With DFT-PBE, we obtain for LaS8Ta2Y in Cm an average Y-site bond length (5 nearest neighbors) of 2.774 Å.